Calculated properties

At the rev-vdW-DF2 level, Sn3GeO4 (Cm) shows an average volume per atom of 17.1 Å³ per atom.